DFT results

Hf(cyclo[CCHCHCHCH])Cp adsorbed on Hf/N-terminated HfN(100)
functional: r2SCAN+rVV10//rev-vdW-DF2
remark: the same calculation in rev-vdW-DF2 missed its lab check
formation energy E_f with respect to solid hafnium and gaseous CH₄ and H₂: 9.66 eV

adsorbed Al atom on Al-precovered Ru(0001), precoverage 13.8 × 10¹⁴ cm⁻², supercell area of 1.02 nm²
functional: r2SCAN+rVV10//rev-vdW-DF2
remark: the same calculation in rev-vdW-DF2 missed its lab check on clean surfaces; the surface itself rearranges
formation energy, Al(s) reference: -0.75 eV
coverage-induced change in adsorption energy from the clean surface (positive if weaker): 0.04 eV

F_O defect in a-Ga-Zn-O (Ga/Zn = 2/1), at an O site with original Ga–O bond lengths of 1.89, 1.93 and 1.96 Å, E_F at the CBM, referenced to ½F₂ and ½O₂
functional: DD-PBE0
remark: a learned potential made the glass; not checked against measurements; one site in one model; includes a lasting rearrangement of the glass
defect formation energy E^f[X^q] for q = +1: -0.01 eV

interstitial H near the interface of Al2O3 on cation-terminated In0.5Ga0.5As(001), 4.3 Å into the In0.5Ga0.5As from interface 1, the upper cation-terminated (001) face of In0.5Ga0.5As against Al2O3, bonded to 1 As at charge +1, bonded to 1 Ga at charge -1, Fermi level at the VBM of In0.5Ga0.5As, against H2 molecules
functional: HISS
remark: one site in one model; not checked against measurements
E^f (q = 0): 1.73 eV
E^f (q = -1): 2.30 eV

SiH₃SiH₂ adsorbed on the Ni/Si-terminated (111) surface of NiSi precovered with 1.9 dmap per nm², 1.54 nm² cell, dmap: 1-dimethylamino-2-propoxide
functional: r2SCAN+rVV10//rev-vdW-DF2
remark: the same calculation in rev-vdW-DF2 missed its lab check on clean surfaces; the layer has a lower arrangement that the search missed
E_f (vs. SiH₄(g), H₂(g)): -0.83 eV

SiHI₂ adsorbed on the Si-terminated NiSi₂(111) surface pre-covered by 15.6 Ni nm⁻², supercell area of 1.15 nm²
functional: optB88-vdW//rev-vdW-DF2
remark: the same calculation in rev-vdW-DF2 missed its lab check on clean surfaces
formation energy relative to HI(g), SiH₄(g) and H₂(g): -3.75 eV
coverage-induced change in adsorption energy from the clean surface (positive if weaker): -1.17 eV

O interstitial (O_i) near the interface, o-HfO₂(100) on a-SiO₂, 1.2 Å into the amorphous SiO2 from interface 1, bonded to 2 O at charge +2, bonded to 1 Hf + 1 Si at charge -2, Fermi level at the VBM of orthorhombic HfO2, against O2 molecules
functional: r2SCAN
remark: one site in one model; includes a wider rearrangement of the stack; the defect moves or rebonds away from this site; its depth differs with its charge; not checked against measurements
E^f (q = +2): 0.15 eV
E^f (q = +1): -0.08 eV

a Ga vacancy near the interface of pseudomorphic Al0.25Ga0.75N on GaN(0001), 6.1 Å into the Al0.25Ga0.75N from interface 2, the N face, (000-1), of GaN against Al0.25Ga0.75N, at a site bonded to 4 N, Fermi level at the VBM of GaN, against α-Ga
functional: r2SCAN
remark: one site in one model; the defect moves or rebonds away from this site; includes a wider rearrangement of the stack; not checked against measurements
E^f (q = +2): 7.92 eV